Simulation summary

Calculations on Al-terminated Ni₂Al₃(101̄1) with an adlayer of CH₃C (surface cell area 1.21 nm²) with rev-vdW-DF2 yield a work function for an areal density of 0.8 adsorbates per nm² of 3.76 eV, a Δq_Bader per adsorbate (mean, negative for electron gain) at 0.8 nm⁻² of -2.27 e, a work function for an areal density of 4.1 adsorbates per nm² of 3.49 eV, a Δq_Bader per adsorbate (mean, negative for electron gain) at 4.1 nm⁻² of -2.20 e, a work function for an areal density of 5.0 adsorbates per nm² of 3.56 eV and a Δq_Bader per adsorbate (mean, negative for electron gain) at 5.0 nm⁻² of -2.11 e.
With r2SCAN, we obtain for a free-standing 3.04 nm thick (111) film of ZrN [Fm-3m] (23 atomic layers, both faces Zr-terminated) (remark: this method missed its lab check on elements' work functions; magnetic here, unlike the bulk, perhaps spuriously) a work function of 4.28 eV.
With RPBE//r2SCAN+rVV10, we obtain for bare RuAl(110) following chlorine adsorption, 12.0 × 10¹⁴ cm⁻² Cl added (1.00 nm² surface cell) (remark: a rebuilt layer, which a real surface needn't reach; r2SCAN+rVV10 missed its lab check on level shifts; r2SCAN+rVV10's magnetism here may be an artefact) a work function Φ of 5.15 eV and a ΔWF vs. unmodified surface of 0.57 eV.
Calculations on Al(100) slab, initially bare, with N surface coverage of 9.4 atoms per square nanometre (1.27 nm² surface cell) with r2SCAN+rVV10 (remark: a rebuilt layer, which a real surface needn't reach; this method missed its lab check on level shifts) yield a work function Φ of 3.76 eV and a ΔWF vs. unmodified surface of -0.66 eV.
With r2SCAN, we obtain for a free-standing 0.63 nm thick (110) film of PtAl2 [Fm-3m] (3 atomic layers) (remark: this method missed its lab check on elements' work functions) a work function of 4.59 eV.
With PBEsol on rescaled r2SCAN geometries, we obtain for a free-standing 0.56 nm diameter [100] nanowire of TiAl [P4/mmm] (indices of the four-atom cell, 6 atoms per repeat, as Al3Ti3) (remark: this method missed its lab check on elements' work functions) a work function of 3.72 eV.
With r2SCAN, we obtain for an isolated [0001] nanowire with a diameter of 0.48 nm, made of niobium disilicide (NbSi₂) [P6₂22, No. 180] (8 atoms/cell, cell formula Nb₃Si₅) (remark: this method missed its lab check on elements' work functions; partly reconstructed from the ideal cut) a work function of 4.27 eV.
Calculations on a free-standing 1.05 nm thick (11-20) film of Pd2Al3 [P-3m1] (5 atomic layers) with r2SCAN (remark: this method missed its lab check on elements' work functions) yield a work function of 4.80 eV.
Calculations on a substrate-free layer, 0.57 nm thick, parallel to the (001) plane of tantalum monophosphide (TaP) [I4₁md, No. 109] (4 atomic layers thick, inequivalent surfaces, Ta-terminated top covered by an ordered oxygen overlayer at 9 atoms nm⁻²) with RPBE on rescaled r2SCAN geometries (remark: this method missed its lab check on elements' work functions) yield an electron work function W, mean of the top and bottom sides of 5.19 eV.
With rev-vdW-DF2//r2SCAN+rVV10, we obtain for Au(111) slab, initially bare, with O surface coverage of 6.9 atoms per square nanometre (0.87 nm² surface cell) (remark: a rebuilt layer, which a real surface needn't reach; r2SCAN+rVV10 missed its lab check on level shifts) a work function Φ of 6.50 eV and a ΔWF vs. unmodified surface of 1.06 eV.
With rev-vdW-DF2//r2SCAN+rVV10, we obtain for Pd(111) slab, initially bare, with Br surface coverage of 1.3 atoms per square nanometre (0.79 nm² surface cell) (remark: its electronic state is in doubt; r2SCAN+rVV10 missed its lab check on level shifts; r2SCAN+rVV10's magnetism here may be an artefact) a work function Φ of 5.41 eV and a ΔWF vs. unmodified surface of -0.09 eV.
Calculations on a substrate-free layer, 1.26 nm thick, parallel to the (100) plane of Cu₃Al [Pmmn, No. 59] (6 atomic layers, a and b labelled so that a is the shorter) with r2SCAN (remark: this method missed its lab check on elements' work functions) yield a work function of 4.88 eV.
With r2SCAN, we obtain for an isolated [100] nanowire with a diameter of 0.59 nm, made of triniobium aluminide (Nb₃Al) [Pm3̄n, No. 223] (8 atoms/cell, cell formula Al₂Nb₆) (remark: this method missed its lab check on elements' work functions; magnetic here, unlike the bulk, perhaps spuriously) a work function of 3.73 eV.
With RPBE//r2SCAN+rVV10, we obtain for Mo(100) slab, initially bare, with H surface coverage of 15.2 atoms per square nanometre (0.79 nm² surface cell) (remark: r2SCAN+rVV10 missed its lab check on level shifts; r2SCAN+rVV10's magnetism here may be an artefact) a work function Φ of 4.72 eV and a ΔWF vs. unmodified surface of 0.81 eV.
Calculations on a substrate-free layer, 0.44 nm thick, parallel to the (110) plane of Ru₂Al₃ [I4/mmm, No. 139] (number of atomic layers N = 2) with PBEsol on rescaled r2SCAN geometries (remark: this method missed its lab check on elements' work functions) yield a work function of 4.69 eV.
Calculations on an isolated [010] nanowire with a diameter of 1.36 nm, made of palladium monosilicide (PdSi) [Pnma, No. 62] (34 atoms/cell, cell formula Pd₁₇Si₁₇) with r2SCAN (remark: this method missed its lab check on elements' work functions) yield a work function of 4.83 eV.